## Mo(110), with half a layer of O in threefold hollows (2×1), reaction MoO2Cl2 → MoOCl2* + O* at a full inhibitor layer of aniline (bound by aniline → C6H6N* + ½ H2; 3.9 per nm²), 1.82 nm² cell
optB88-vdW//r2SCAN+rVV10 results
remark: not checked against measurements
reaction energy (from the separated reactants to the adsorbed products): -0.10 eV

## NiSi(010) (bare, space group Pnma, shortest axis b), reaction Ru(EtCp)2 → C14H17Ru* + H* (by C-H scission; Ru(EtCp)2 = bis(ethylcyclopentadienyl)ruthenium) at a full inhibitor layer of aniline (bound by aniline → C6H6N* + H*; 2.7 per nm²), less one molecule per cell,, in-plane cell area 1.13 nm², pressure of the gas 10 Pa
transition-state theory on r2SCAN+rVV10 results
remark: not checked against measurements; assumes that the H is carried off; crowded by its periodic images; the slab has a lower form; with estimated vibrations
log10 of the net rate per site in s⁻¹, ignoring competing reactions (150 °C): -2.7
log10 of the net rate per site in s⁻¹, ignoring competing reactions (250 °C): -2.3
log10 of the net rate per site in s⁻¹, ignoring competing reactions (350 °C): -2.2

## amorphous MoO₃ slab with a surface OH density of 4.1 per nm², modeling the native oxide on molybdenum, reaction C2H3O2* + H2O → AcOH + OH* at a full inhibitor layer of acetic acid (bound by AcOH + OH* → C2H3O2* + H2O; 4.1 per nm²), in-plane cell area 1.46 nm², pressure of the gas 10 Pa
transition-state theory on rev-vdW-DF2//r2SCAN+rVV10 results
remark: r2SCAN+rVV10 missed its lab check on layers' densities and losses; an upper limit; from a constrained structure, not a true saddle; one patch of a glass that a learned potential made; the loss may only thin the layer; with estimated vibrations
log10 of the net rate per site in s⁻¹, ignoring competing reactions (150 °C): 0.7
log10 of the net rate per site in s⁻¹, ignoring competing reactions (250 °C): 1.2
log10 of the net rate per site in s⁻¹, ignoring competing reactions (350 °C): 1.5
log10 of the net rate per site in s⁻¹, ignoring competing reactions (450 °C): 1.8

## monoclinic HfO₂(001) after amination to coverages of 3.8 nm⁻² bridging NH₂ and 3.8 nm⁻² bridging OH, MoF6 adsorbed, in-plane cell area 1.06 nm², pressure of the gas 10 Pa
transition-state theory on optB88-vdW//r2SCAN+rVV10 results
remark: not checked against measurements; includes a surface proton's move; the slab has a lower form
log10 of the equilibrium fractional coverage by the intact molecule, ignoring reactions (250 °C): -3.6